Calculated properties

single Al dopant replacing a host atom 3.0 Å under the Ru(10-10) surface by rev-vdW-DF2 (remark: this method missed its lab check on pure metals) => Al-for-Ru substitution energy vs. solid aluminum and ruthenium -0.56 eV, ΔE_seg (this site minus the equivalent site at 4.6 Å depth) 0.03 eV
bare Mo(110) versus AlN(0001), with NH2 on three in four of the top Al atoms and NH3 on the rest, initial uptake of MoCl5 after the inhibitor (dimethylamino)trimethylsilane (100 Pa; a full layer wherever it stays), precursor at 10 Pa by transition-state theory on r²SCAN+rVV10 (no better than guessing on published processes) (remark: this method missed its lab check on sticking probabilities; first steps on ideal surfaces, not a film's selectivity; this approach missed its lab check on selectivity; uptake on AlN may be too low; uptake on Mo(110) may be too high) => log10 of the relative uptake rate on Mo(110) versus AlN at 250 °C 3.2, log10 of the relative uptake rate on Mo(110) versus AlN at 400 °C 3.6, log10 of the relative uptake rate on Mo(110) versus AlN at 550 °C 3.8
NbBr5 + HCl → NbBr4Cl + HBr (gas-phase protonolysis) by ωB97X-D3(BJ) => entropy of activation at 298 K with respect to the free reactants (singlet channel, 1 bar standard state) -143.9 J/(mol K), ZPVE term in the enthalpy barrier for the singlet channel with respect to infinitely separated reactants -3.5 kJ mol⁻¹
gas-phase reaction RhCp(chd) + NH3 → Rh(NH2)(chd) + CpH, chd: 1,3-cyclohexadiene by transition-state theory on ωB97M-V (remark: not checked against measurements; the saddle lies below the separated products; the barrier from the reactants' complex may be much higher) => log10 of the pseudo-first-order rate coefficient (s⁻¹) at 200 °C under 100 Pa of the co-reactant -16.7, log10 of the pseudo-first-order rate coefficient (s⁻¹) at 300 °C under 100 Pa of the co-reactant -13.4, log10 of the pseudo-first-order rate coefficient (s⁻¹) at 400 °C under 100 Pa of the co-reactant -11.1